Computed values

According to r²SCAN, the La-Ni-Ga compound La6NiGa2 (P-62m) has a volume-normalised absorption cross-section of a small spherical particle in water over 400–700 nm of 17 μm²/μm³ and a volume-normalised absorption cross-section of a small spherical particle in water over 700–1350 nm of 3.9 μm²/μm³.